Formula & Space group & System & Functional & Remark & Result \\
\hline
w-aluminum nitride & - & Cl on the N site, lowest-energy configuration for each charge state & hybrid DFT (HSE06) & not checked against measurements & ΔE^f (q = 0, hydrostatic, ΔV/V0 = -1.5%) 252 meV; ΔE^f (q = 0, hydrostatic, ΔV/V0 = +1.5%) -253 meV; change in defect formation energy at -2% biaxial strain in the (001) plane for charge state 0 129 meV; change in defect formation energy at +2% biaxial strain in the (001) plane for charge state 0 -256 meV; change in defect formation energy at -1% strain under uniaxial stress along [100] for charge state 0, most favorable orientation 28 meV; change in defect formation energy at +1% strain under uniaxial stress along [100] for charge state 0, most favorable orientation -41 meV \\
alpha-alumina & R-3c, #167 & vacancy–Si complex (V_Al–Si_Al), lowest-energy configuration for each charge state & hybrid DFT (HSE06) & not checked against measurements & ΔEf (q = -2, EF = E_VBM) at a hydrostatic volume change ΔV/V0 = -1.5% 4 meV; ΔEf (q = -2, EF = E_VBM) at a hydrostatic volume change ΔV/V0 = +1.5% -21 meV; ΔE_form (-2% biaxial strain, (001) plane, q = -2, EF at VBM) -348 meV; ΔE_form (+2% biaxial strain, (001) plane, q = -2, EF at VBM) -194 meV; strain-induced shift in formation energy for the lowest-energy defect orientation, uniaxial stress along [100], -1% strain, q = -2, EF = E_VBM -57 meV; strain-induced shift in formation energy for the lowest-energy defect orientation, uniaxial stress along [100], +1% strain, q = -2, EF = E_VBM -32 meV \\
C & Fd-3m & Zn on C's site, in its lowest form at each charge & hybrid DFT (HSE06) & the spin is unsure & ΔE^f (q = 0, hydrostatic, ΔV/V0 = -1.5%) 443 meV; ΔE^f (q = 0, hydrostatic, ΔV/V0 = +1.5%) -434 meV; ΔEf at -2% biaxial strain in the (001) plane, lowest-energy defect orientation, q = 0 829 meV; ΔEf at +2% biaxial strain in the (001) plane, lowest-energy defect orientation, q = 0 -1129 meV; change in defect formation energy at -1% strain under uniaxial stress along [110] for charge state 0, most favorable orientation 215 meV; change in defect formation energy at +1% strain under uniaxial stress along [110] for charge state 0, most favorable orientation -340 meV \\
β-Si3N4 & P63/m & C on N's site, in its lowest form at each charge & hybrid DFT (HSE06) & not checked against measurements & ΔEf (q = +1, EF = E_VBM) at a hydrostatic volume change ΔV/V0 = -1.5% 31 meV; ΔEf (q = +1, EF = E_VBM) at a hydrostatic volume change ΔV/V0 = +1.5% -36 meV; ΔE_form (-2% biaxial strain, (001) plane, q = +1, EF at VBM) 431 meV; ΔE_form (+2% biaxial strain, (001) plane, q = +1, EF at VBM) -506 meV; strain-induced shift in formation energy for the lowest-energy defect orientation, uniaxial stress along [100], -1% strain, q = +1, EF = E_VBM 67 meV; strain-induced shift in formation energy for the lowest-energy defect orientation, uniaxial stress along [100], +1% strain, q = +1, EF = E_VBM -69 meV \\